First-principles data

| Compound | Symmetry | System | Functional | Result |
|---|---|---|---|---|
| tetragonal perovskite PTO | - | uniaxial strain ∥ [100]: +1.2% | PBE | strain energy per atom 0.743 meV atom⁻¹; longitudinal stress in uniaxial tension (+) or compression (−) 1.398 GPa |
| ZrN | P63/mmc | +1.5% shear strain between [11-20] and [0001] | PET-OMat-S (machine-learned potential) | strain energy per atom 0.982 meV atom⁻¹; stress in shear 1.716 GPa |
| ordered Si0.75Sn0.25 | P-4m2, No. 115 | under biaxial strain of -1.6% in the (001) plane | LDA | strain energy per atom 5.051 meV atom⁻¹; average in-plane stress (tensile positive) -2.270 GPa |
| Ni2 Pd1 Pt1 Si4 | Pm, No. 6 | under biaxial strain of -1% in the (100) plane | CHGNet 0.3.0 (machine-learned potential) | strain energy per atom 1.187 meV atom⁻¹; average in-plane stress (tensile positive) -1.400 GPa |
| Al1 Na1 Te2 | I4/mcm, No. 140 | +4.5% strain along the [100] axis, no transverse cell relaxation | PET-OMAD-S (machine-learned potential) | strain energy per atom 4.881 meV atom⁻¹; longitudinal stress in uniaxial tension (+) or compression (−) 1.094 GPa |
| TiV3O8 | Cm | -3.6% biaxial strain in the (001) plane | PET-OMat-S (machine-learned potential) | strain energy per atom 25.36 meV atom⁻¹; average in-plane stress (tensile positive) -9.312 GPa |
| rutile ZnF2 | P42/mnm | +1.6% uniaxial strain along [100] | MACE-MPA-0+D3(BJ) (machine-learned potential) | strain energy per atom 0.573 meV atom⁻¹; longitudinal stress in uniaxial tension (+) or compression (−) 0.958 GPa |
| Al1 Ga2 Sb3 | C2/m, No. 12 | under biaxial strain of +2% in the (001) plane | PET-OMat-S (machine-learned potential) | strain energy per atom 5.086 meV atom⁻¹; average in-plane stress (tensile positive) 1.635 GPa |
| B2 ruthenium aluminide | - | uniaxial strain ∥ [111]: +2% | PET-OMAD-S (machine-learned potential) | strain energy per atom 4.790 meV atom⁻¹; longitudinal stress in uniaxial tension (+) or compression (−) 5.649 GPa |
| MnFeGe | P63/mmc | +6.75% shear strain between [1-100] and [0001] | PET-OMat-S (machine-learned potential) | strain energy per atom 3.512 meV atom⁻¹; stress in shear 1.440 GPa |
| ZB indium phosphide | - | uniaxial strain ∥ [111]: +2% | Vashishta (force field) | strain energy per atom 3.015 meV atom⁻¹; longitudinal stress in uniaxial tension (+) or compression (−) 1.936 GPa |
| Ba4 O15 Pb1 Ti5 | P4/mmm, No. 123 | uniaxial strain ∥ [110]: -1% | MACE-MPA-0 (machine-learned potential) | strain energy per atom 1.084 meV atom⁻¹; longitudinal stress in uniaxial tension (+) or compression (−) -2.684 GPa |
| HfS2 | - | sheet, +0.75% uniaxial strain in its plane, at right angles to a shortest lattice vector | MACE-MPA-0 (machine-learned potential) | strain energy per atom 0.519 meV atom⁻¹; uniaxial stress as force per unit width (positive for tension) 0.575 N/m |
| ordered GaP0.4As0.6 | I-4m2, No. 119 | +1% strain along the [100] axis, no transverse cell relaxation | PET-OMAD-S+D3(BJ) (machine-learned potential) | strain energy per atom 0.919 meV atom⁻¹; longitudinal stress in uniaxial tension (+) or compression (−) 1.375 GPa |
| Ge1 S4 Sb2 | R3m, No. 160 | biaxially strained by +1.5% in the (0001) plane, cell otherwise fixed | rev-vdW-DF2 | strain energy per atom 3.512 meV atom⁻¹; average in-plane stress (tensile positive) 1.716 GPa |
| ordered Sc0.25Ga0.25Al0.5N | Pm, No. 6 | [001], [010] shear strain component = +5.4% | PBE | strain energy per atom 7.873 meV atom⁻¹; stress in shear 3.929 GPa |